Relaxed structures from a DFT study of Ni on In's site at the P core of the 90° Shockley partial in InP (F-43m)

They can include metastable forms and reference structures, such as a clean host or a free molecule. Learned potentials proposed many of the starting structures, and made any amorphous part.

The defect in the dipole's cell (In287NiP288, charge -2, net moment 1 μB), relaxed in r2SCAN:
576
Lattice="20.4103 -20.5032 0.021 22.9027 20.5032 -0.0398 0 0 16.707" pbc="T T T"
P 11.416 -10.675 0.021
In 8.95 -6.367 0.016
In 30.719 -6.409 -0.002
P 37.67 -3.925 -0.004
P 8.85 -3.811 0.015
In 3.957 -2.979 0.008
In 18.935 -2.984 -0.005
In 1.101 0.425 0.003
In 8.184 0.41 0.033
P 36.872 2.937 -0.004
P 22.076 2.99 -0.012
In 17.378 3.909 -0.007
In 24.498 3.86 -0.016
P 31.886 6.34 0.033
P 24.602 6.419 -0.007
P 17.439 6.451 0.001
In 34.305 7.239 -0.01
In 19.832 7.286 -0.006
In 27.025 7.261 -0.002
P 19.838 9.835 0.003
P 27.053 9.825 -0.005
In 15.027 10.676 0.013
In 22.232 10.696 -0.009
In 29.474 10.679 0.006
P 14.975 13.222 0.048
P 29.439 13.245 -0.014
P 22.177 13.253 -0.014
In 17.37 14.037 -0.002
In 24.58 14.105 -0.02
P 24.449 16.662 -0.036
In 19.61 17.49 -0.032
P 3.53 -0.44 0.066
In 31.875 3.747 0.09
In 33.249 -3.123 0.175
In 14.549 0.598 0.194
P 33.945 -0.631 0.887
In 12.058 0.6 1.459
P 36.01 -0.632 1.75
P 12.754 -3.718 1.927
In 12.673 -6.298 2.029
P 30.052 -0.498 2.005
In 25.399 0.438 1.986
In 40.84 0.442 2.043
P 11.426 3.043 2.009
In 6.754 3.9 2.03
In 13.787 3.952 2.042
In 9.067 7.29 2.026
P 22.839 20.057 2.049
P 17.619 -17.508 2.091
In 20.028 -16.65 2.095
P 19.912 -14.094 2.092
P 27.084 -14.058 2.064
In 15.026 -13.271 2.098
In 22.318 -13.24 2.089
P 15.036 -10.688 2.093
P 22.288 -10.682 2.086
P 29.45 -10.675 2.072
In 31.861 -9.883 2.08
In 10.215 -9.768 2.115
In 17.464 -9.825 2.093
In 24.69 -9.817 2.084
P 31.845 -7.352 2.081
P 17.52 -7.257 2.097
P 24.727 -7.263 2.082
P 10.231 -7.179 2.102
In 19.949 -6.403 2.089
In 27.133 -6.417 2.075
P 27.241 -3.861 2.068
P 5.218 -3.816 2.108
P 20.107 -3.842 2.093
In 36.503 -3.151 2.109
In 22.539 -2.969 2.071
In 29.651 -3.046 2.068
In 7.642 -2.913 2.141
In 15.283 -2.925 2.057
P 15.91 -0.438 2.115
P 22.952 -0.427 2.057
In 4.78 0.431 2.131
In 18.284 0.43 2.105
P 4.391 2.978 2.07
P 18.508 2.988 2.081
P 25.714 2.99 2.061
In 35.535 3.709 2.082
In 28.175 3.812 2.067
In 20.904 3.855 2.082
P 35.506 6.314 2.07
P 21.005 6.412 2.085
P 28.246 6.386 2.081
P 13.838 6.484 2.074
In 30.683 7.225 2.126
In 16.24 7.284 2.085
In 23.407 7.28 2.084
P 16.231 9.829 2.098
P 23.434 9.84 2.083
P 30.707 9.813 2.094
In 18.626 10.669 2.092
In 25.845 10.697 2.082
P 18.575 13.218 2.093
P 25.809 13.26 2.073
In 20.958 14.089 2.077
In 28.225 14.125 2.077
P 20.825 16.644 2.06
In 23.211 17.508 2.053
In 34.228 -6.522 2.211
P 33.032 2.871 2.243
P 7.235 -0.374 2.251
P 34.147 -3.99 2.379
In 32.373 0.381 2.635
P 12.321 -0.416 3.852
In 28.843 0.419 4.038
In 37.068 0.413 3.99
In 11.645 -2.881 4.087
P 26.451 -0.439 4.13
P 39.56 -0.439 4.061
P 14.923 2.979 4.116
P 7.875 3.106 4.14
In 39.279 3.831 4.133
In 10.266 3.943 4.109
P 10.256 6.483 4.116
P 24.427 16.649 4.148
In 19.621 17.521 4.141
P 21.225 -17.519 4.182
In 23.625 -16.66 4.183
P 16.274 -14.108 4.181
P 23.507 -14.105 4.178
In 18.693 -13.25 4.179
In 25.902 -13.247 4.17
P 11.421 -10.682 4.196
P 18.677 -10.688 4.176
P 25.856 -10.696 4.171
In 28.255 -9.864 4.165
In 13.834 -9.77 4.172
In 21.092 -9.83 4.174
P 21.143 -7.271 4.172
P 28.252 -7.326 4.17
P 13.862 -7.183 4.151
In 30.67 -6.586 4.18
In 16.314 -6.364 4.181
In 23.552 -6.401 4.167
In 9.029 -6.237 4.193
P 30.64 -4.066 4.16
P 37.689 -3.905 4.221
P 16.436 -3.8 4.188
P 23.693 -3.845 4.162
P 9.065 -3.63 4.198
In 3.928 -2.992 4.187
In 18.907 -2.963 4.175
In 26.106 -2.988 4.153
P 3.536 -0.447 4.175
P 19.367 -0.431 4.233
In 1.129 0.431 4.154
In 14.718 0.406 4.191
In 21.801 0.435 4.176
P 29.36 2.945 4.184
P 22.091 2.988 4.164
P 36.844 2.964 4.153
In 17.311 3.843 4.159
In 24.513 3.853 4.154
P 31.881 6.342 4.242
P 17.402 6.402 4.175
P 24.618 6.418 4.164
In 34.309 7.229 4.166
In 12.653 7.298 4.165
In 19.8 7.254 4.171
In 27.04 7.275 4.165
P 12.638 9.833 4.169
P 19.821 9.809 4.177
P 27.08 9.848 4.165
In 15.047 10.625 4.207
In 22.216 10.68 4.171
In 29.504 10.726 4.174
P 22.167 13.237 4.166
P 29.509 13.311 4.159
In 17.384 14.046 4.191
In 24.568 14.093 4.159
In 31.859 3.754 4.331
P 15.017 13.159 4.26
In 8.359 0.588 4.381
In 32.933 -3.132 4.486
P 32.257 -0.639 5.128
In 10.845 0.591 5.65
P 30.179 -0.632 5.954
P 36.119 -0.512 6.141
In 29.597 -3.132 6.245
In 40.808 0.426 6.151
P 11.431 3.04 6.174
In 20.893 3.841 6.248
In 13.822 3.865 6.22
P 13.833 6.419 6.236
In 9.068 7.283 6.218
P 25.8 13.241 6.244
In 28.214 14.103 6.24
P 20.812 16.654 6.243
In 23.202 17.519 6.235
P 22.845 20.072 6.196
P 17.595 -17.52 6.265
In 20.011 -16.664 6.268
P 19.901 -14.105 6.27
P 27.082 -14.065 6.272
In 22.31 -13.25 6.268
In 15.066 -13.229 6.27
P 15.052 -10.659 6.257
P 22.278 -10.692 6.266
P 29.45 -10.678 6.257
In 31.855 -9.865 6.286
In 10.217 -9.769 6.282
In 17.479 -9.816 6.264
In 24.679 -9.826 6.258
P 17.531 -7.255 6.255
P 24.71 -7.274 6.26
P 31.841 -7.332 6.297
P 10.231 -7.18 6.278
In 19.958 -6.403 6.259
In 27.117 -6.446 6.264
In 12.672 -6.299 6.263
P 27.194 -3.894 6.256
P 5.199 -3.846 6.263
P 20.111 -3.847 6.252
P 12.743 -3.714 6.268
In 36.483 -3.066 6.302
In 22.539 -2.977 6.255
In 7.61 -2.921 6.264
In 15.252 -2.909 6.298
P 6.99 -0.433 6.315
P 22.962 -0.438 6.262
In 4.621 0.424 6.298
In 18.125 0.437 6.306
In 25.376 0.454 6.253
P 4.381 2.983 6.258
P 18.484 2.983 6.252
P 25.696 3.003 6.254
In 28.142 3.847 6.25
In 35.631 3.827 6.286
In 6.755 3.89 6.256
P 20.999 6.402 6.257
P 28.236 6.412 6.263
P 35.554 6.395 6.257
In 16.226 7.26 6.27
In 23.404 7.266 6.251
In 30.671 7.255 6.309
P 16.231 9.807 6.302
P 23.431 9.827 6.255
P 30.702 9.834 6.27
In 18.625 10.654 6.268
In 25.843 10.68 6.253
P 18.584 13.203 6.272
In 20.959 14.096 6.252
In 34.236 -6.518 6.37
P 15.662 -0.372 6.414
P 33.216 2.923 6.433
P 34.163 -3.982 6.513
In 33.835 0.435 6.852
P 10.574 -0.434 8.027
In 29.165 0.42 8.218
In 37.344 0.384 8.183
In 25.895 -13.198 8.345
P 25.874 -10.651 8.347
In 28.281 -9.811 8.344
P 13.895 -7.23 8.327
In 16.336 -6.394 8.349
P 16.488 -3.84 8.343
P 23.704 -3.836 8.346
In 18.936 -2.983 8.348
In 26.122 -2.962 8.348
In 11.27 -2.902 8.259
P 39.74 -0.457 8.283
P 19.369 -0.449 8.343
P 26.66 -0.433 8.264
In 21.778 0.439 8.331
P 7.933 2.984 8.322
P 22.075 2.99 8.341
P 29.401 2.971 8.314
P 15.002 3.11 8.333
In 39.278 3.843 8.329
In 10.293 3.9 8.274
In 17.378 3.908 8.347
In 24.496 3.861 8.341
P 10.255 6.446 8.3
P 24.601 6.419 8.347
In 12.656 7.262 8.324
In 19.831 7.286 8.348
P 12.644 9.799 8.34
P 27.053 9.825 8.348
In 22.232 10.695 8.345
P 29.439 13.246 8.339
P 22.178 13.252 8.341
In 24.581 14.104 8.334
P 24.45 16.661 8.317
In 19.592 17.485 8.343
P 21.215 -17.522 8.358
In 23.612 -16.658 8.361
P 16.277 -14.096 8.363
P 23.51 -14.098 8.356
In 18.696 -13.241 8.361
P 11.417 -10.671 8.376
P 18.676 -10.678 8.357
In 13.842 -9.802 8.353
In 21.092 -9.822 8.355
P 21.14 -7.262 8.354
P 28.304 -7.263 8.352
In 8.95 -6.367 8.37
In 23.554 -6.396 8.352
In 30.709 -6.418 8.383
P 30.773 -3.862 8.367
P 37.643 -3.924 8.403
P 8.851 -3.811 8.368
In 3.958 -2.979 8.36
P 3.53 -0.44 8.421
In 1.102 0.425 8.357
In 8.184 0.409 8.387
P 36.87 2.927 8.357
P 31.886 6.344 8.394
P 17.439 6.45 8.357
In 34.305 7.244 8.351
In 27.024 7.261 8.355
P 19.838 9.835 8.357
In 15.032 10.658 8.393
In 29.473 10.681 8.36
In 17.37 14.037 8.353
In 14.548 0.597 8.548
In 31.887 3.751 8.488
P 14.985 13.2 8.46
In 33.196 -3.156 8.749
P 33.93 -0.639 9.269
In 12.058 0.599 9.813
P 36.004 -0.666 10.098
P 12.755 -3.718 10.281
P 17.62 -17.51 10.445
In 20.028 -16.651 10.449
P 19.912 -14.095 10.447
P 27.085 -14.055 10.418
In 22.318 -13.24 10.444
P 15.037 -10.688 10.447
P 22.288 -10.684 10.441
P 29.454 -10.67 10.427
In 31.861 -9.864 10.441
In 17.463 -9.825 10.448
In 24.69 -9.818 10.442
P 24.724 -7.267 10.437
P 31.852 -7.341 10.448
In 19.948 -6.403 10.444
In 27.127 -6.417 10.442
In 12.673 -6.297 10.383
P 27.238 -3.868 10.429
P 20.104 -3.842 10.448
In 22.535 -2.968 10.432
In 15.284 -2.925 10.41
P 30.083 -0.525 10.366
P 22.959 -0.427 10.411
In 25.412 0.436 10.351
In 40.836 0.44 10.398
P 4.392 2.979 10.424
P 11.425 3.041 10.365
P 18.508 2.986 10.435
P 25.715 2.989 10.415
In 35.515 3.705 10.441
In 28.176 3.811 10.43
In 6.755 3.902 10.384
In 13.787 3.949 10.398
In 20.903 3.855 10.436
P 35.508 6.312 10.424
P 21.005 6.412 10.439
P 28.246 6.386 10.435
P 13.839 6.481 10.433
In 9.067 7.295 10.381
In 16.242 7.279 10.446
In 23.407 7.28 10.438
P 23.435 9.84 10.437
P 30.706 9.817 10.448
In 18.627 10.671 10.447
In 25.846 10.697 10.436
P 18.575 13.218 10.45
P 25.809 13.259 10.427
In 20.956 14.086 10.432
In 28.225 14.126 10.431
P 20.83 16.641 10.415
In 23.213 17.51 10.404
P 22.837 20.058 10.401
In 15.025 -13.272 10.453
In 10.215 -9.767 10.47
P 17.519 -7.257 10.451
P 10.232 -7.177 10.456
P 5.22 -3.816 10.461
In 36.37 -3.213 10.521
In 29.66 -3.074 10.504
In 7.643 -2.913 10.495
P 15.91 -0.439 10.469
In 4.781 0.432 10.485
In 18.284 0.429 10.459
In 30.682 7.231 10.483
P 16.237 9.82 10.471
In 34.209 -6.415 10.588
P 7.236 -0.374 10.606
P 33.044 2.816 10.605
P 33.994 -3.923 11.001
In 32.41 0.276 11.137
P 12.32 -0.416 12.206
In 37.051 0.402 12.336
In 11.645 -2.882 12.441
P 39.554 -0.438 12.412
In 28.882 0.393 12.405
P 21.229 -17.516 12.535
In 23.628 -16.654 12.537
P 16.273 -14.11 12.534
P 23.514 -14.098 12.532
In 18.692 -13.251 12.533
In 25.91 -13.232 12.524
P 11.421 -10.684 12.549
P 18.677 -10.688 12.53
P 25.876 -10.68 12.525
In 13.833 -9.771 12.526
In 21.092 -9.83 12.528
In 28.276 -9.825 12.518
P 21.143 -7.272 12.526
P 28.297 -7.285 12.521
P 13.861 -7.184 12.504
In 16.313 -6.365 12.535
In 23.552 -6.401 12.523
In 30.7 -6.43 12.519
In 9.029 -6.237 12.548
P 30.912 -3.928 12.494
P 16.435 -3.8 12.542
P 23.694 -3.846 12.519
In 3.932 -2.99 12.539
In 18.906 -2.964 12.53
In 26.111 -2.996 12.515
P 3.536 -0.446 12.529
P 26.471 -0.447 12.485
In 1.129 0.433 12.506
In 14.718 0.405 12.545
In 21.803 0.435 12.529
P 29.365 2.935 12.536
P 14.923 2.977 12.471
P 22.092 2.988 12.517
P 36.842 2.958 12.5
P 7.876 3.108 12.494
In 17.312 3.839 12.514
In 39.273 3.827 12.485
In 10.267 3.947 12.463
In 24.514 3.852 12.508
P 17.405 6.397 12.532
P 24.618 6.418 12.518
P 10.258 6.486 12.47
In 34.307 7.226 12.518
In 12.653 7.306 12.519
In 19.801 7.255 12.525
In 27.041 7.275 12.52
P 12.639 9.838 12.523
P 19.823 9.809 12.531
P 27.08 9.848 12.519
In 22.217 10.68 12.525
In 29.503 10.728 12.528
P 22.168 13.236 12.52
P 29.508 13.313 12.513
In 17.371 14.05 12.546
In 24.568 14.094 12.513
P 24.432 16.649 12.498
In 19.612 17.523 12.487
P 37.691 -3.907 12.573
P 9.065 -3.63 12.553
P 19.368 -0.432 12.587
P 31.881 6.336 12.59
In 15.039 10.655 12.563
P 15.003 13.182 12.614
In 8.359 0.59 12.735
In 31.864 3.744 12.665
Ni 32.919 -3.056 12.834
P 32.316 -0.98 13.489
In 10.845 0.592 14.003
P 30.218 -0.646 14.317
In 29.659 -3.151 14.517
P 36.141 -0.508 14.503
In 40.804 0.426 14.5
P 11.432 3.041 14.527
P 22.844 20.074 14.548
P 17.596 -17.519 14.617
In 20.011 -16.664 14.621
P 19.902 -14.104 14.623
P 27.087 -14.058 14.625
In 15.059 -13.236 14.622
In 22.311 -13.249 14.62
P 15.05 -10.664 14.609
P 22.282 -10.69 14.618
P 29.46 -10.663 14.608
In 10.217 -9.771 14.635
In 17.476 -9.818 14.616
In 24.684 -9.824 14.607
In 31.859 -9.822 14.628
P 17.53 -7.257 14.609
P 24.717 -7.274 14.611
P 31.856 -7.295 14.622
P 10.231 -7.181 14.632
In 19.957 -6.404 14.613
In 27.124 -6.442 14.605
In 12.671 -6.3 14.617
P 27.235 -3.898 14.6
P 5.199 -3.845 14.618
P 20.111 -3.848 14.607
P 34.051 -3.836 14.59
P 12.742 -3.715 14.622
In 36.419 -3.082 14.624
In 22.54 -2.978 14.609
In 7.609 -2.92 14.618
P 22.964 -0.438 14.614
In 25.381 0.449 14.597
P 4.383 2.986 14.611
P 18.485 2.981 14.607
P 25.698 2.999 14.606
In 20.894 3.841 14.601
In 28.145 3.841 14.596
In 35.611 3.804 14.628
In 6.757 3.896 14.609
In 13.822 3.866 14.574
P 13.833 6.421 14.588
P 21 6.402 14.611
P 28.236 6.408 14.616
P 35.549 6.38 14.607
In 9.071 7.297 14.569
In 16.226 7.264 14.621
In 23.405 7.266 14.605
P 16.232 9.809 14.645
P 23.432 9.827 14.61
P 30.702 9.832 14.623
In 18.626 10.657 14.62
In 25.843 10.681 14.606
P 18.583 13.203 14.623
P 25.8 13.242 14.598
In 20.957 14.097 14.604
In 28.214 14.104 14.595
P 20.823 16.656 14.581
In 23.208 17.522 14.583
In 34.221 -6.363 14.683
In 15.251 -2.91 14.652
P 6.99 -0.432 14.668
In 4.621 0.427 14.651
In 18.126 0.435 14.659
In 30.671 7.252 14.655
P 15.663 -0.373 14.768
P 33.202 2.88 14.76
In 33.791 0.356 15.098
P 10.574 -0.434 16.381
In 29.163 0.4 16.511
In 37.35 0.4 16.526
In 11.269 -2.902 16.613
P 39.744 -0.453 16.639
P 26.652 -0.434 16.618
In 10.294 3.903 16.626
P 10.255 6.449 16.65
P 21.215 -17.521 16.711
In 23.612 -16.657 16.715
P 16.278 -14.092 16.715
P 23.512 -14.097 16.709
In 18.698 -13.239 16.713
In 25.896 -13.196 16.698
P 18.677 -10.676 16.71
P 25.878 -10.649 16.699
In 13.841 -9.804 16.705
In 21.094 -9.821 16.706
In 28.284 -9.807 16.693
P 21.143 -7.26 16.706
P 28.313 -7.259 16.7
P 13.894 -7.232 16.681
In 16.336 -6.396 16.702
In 23.558 -6.396 16.7
P 30.801 -3.855 16.696
P 16.487 -3.841 16.697
P 23.715 -3.836 16.695
In 26.136 -2.965 16.674
P 19.369 -0.449 16.696
In 21.777 0.44 16.68
P 7.934 2.986 16.675
P 29.394 2.958 16.665
P 15.003 3.11 16.685
In 39.281 3.848 16.679
In 12.655 7.271 16.672
P 12.642 9.809 16.679
